Simulation summary

Calculations on TS2 for H3O⁺-promoted hydrolytic cleavage of the In–Sb bond of In(OH)2(H2O)–SbH2, a cluster model of InSb, in water (3 further explicit waters, etchant at 1 mol/L, hydrolysis; at this point: In-Sb breaks) with ωB97M-V/SMD//B3LYP-D4 yield a Wiberg bond index of the In–Sb bond to the leaving group of 0.15.